compound & symmetry & system & theory & remark & result & measured \\
\hline
ScNiGa2 & Cmcm & - & r²SCAN & - & magnetic moment 0.00 μB per atom & - \\
Al$_{4}$BaO$_{8}$Pb & Pm, #6 & temperature: 300 & Boltzmann equation in PET-MAD, on a structure that the potential relaxed and DFT didn't & - & share of the lattice thermal conductivity that is tunnelling between modes at 300 K by the Boltzmann equation in a learned potential 41.95 %; share of the heat-carrying phonons' scattering that is by four-phonon collisions at 300 K by the Boltzmann equation in a learned potential 14.5 %; free path beyond which half of the heat is carried at 300 K by the Boltzmann equation in a learned potential 1.5 nm; lattice thermal conductivity along a at 300 K by the Boltzmann equation in a learned potential 1.48 W/(m K); lattice thermal conductivity along b at 300 K by the Boltzmann equation in a learned potential 1.90 W/(m K); lattice thermal conductivity along c at 300 K by the Boltzmann equation in a learned potential 1.31 W/(m K) & - \\
C$_{4}$Nb$_{3}$OZr$_{2}$ & R$\bar{3}$m, #166 & - & PBEsol & - & formation energy -1.12 eV per atom & - \\
N$_{2}$NbTa & P3m1, #156 & - & r²SCAN & - & bulk modulus 346 GPa & - \\
In$_{3}$NaRb$_{2}$Te$_{6}$ & Ibam, #72 & temperature: 300 & self-consistent phonons (a learned potential corrected by r²SCAN+rVV10, on DFT's structure as the potential relaxed it when warm) & - & temperature from which it is stable by SCPH in a potential corrected to r2SCAN 0.0 K; anharmonicity σ, without zero-point motion, at 300 K by SCPH in a potential corrected to r2SCAN 0.25 & - \\
chalcopyrite CdSb$_{2}$Si & - & - & HSE06 & - & computed least direct gap 0.88 eV; density 5.27 g/cm³; energy above competing phases 67 meV/atom & - \\
GeO$_{2}$ (germanium dioxide) & I4/m, #87 & - & B3LYP & - & computed band gap 4.89 eV & GeO2 (rutile, P42/mnm): band gap = 4.6 eV \\
TmGeO & P-3m1 & - & r²SCAN & - & volume 16.9 Å³ per atom & - \\
SbSn$_{3}$Te$_{2}$ & Immm, #71 & - & r²SCAN+rVV10, from the optical spectrum & - & plasma energy of the free electrons 5.16 eV & - \\
Sc2HfB4N & R-3m & (01-15) surface & r²SCAN & - & work function 3.46 eV & - \\
AlFe$_{2}$LiO$_{8}$Rh$_{2}$ & P4$_{3}$2$_{1}$2, #96 & - & r²SCAN+U & - & volume 10.2 Å³ per atom & - \\
CaDy$_{3}$Ni$_{6}$O$_{2}$P$_{6}$ & P4mm, #99 & gap: HSE06, wavelength: 193, period: 100, width: 30, height: 150 & r²SCAN, with independent particles & - & film's refractive index n at 193 nm 2.03; film's extinction coefficient k at 193 nm 1.30 & - \\
BaCa$_{4}$KNb$_{8}$O$_{24}$Sr$_{2}$ & Pmmm, #47 & - & r²SCAN & - & contrast of the reflectance between polarisations at 633 nm 20 points; redness a* less yellowness b* 35 & - \\
Ge$_{2}$O$_{6}$Ti & P4$_{2}$/mnm, #136 & - & r²SCAN & - & bulk modulus 245 GPa & - \\
CdI & R3m & bands: hse06, direction: fastest, kelvin: 300, field: 100, length: 50, screening: 0.0362 & ensemble Monte Carlo (on r²SCAN's valleys corrected by HSE06, with an input set by hand) & with an input chosen by hand & mean velocity of electrons over their first 50 nm at 100 kV/cm 1.05 10⁷ cm/s; electron mobility along the field by Monte Carlo 370 cm²/(V s) & - \\
cubic Ru4Zr3Er & Im-3m & - & r²SCAN+U & - & bulk modulus 175 GPa & - \\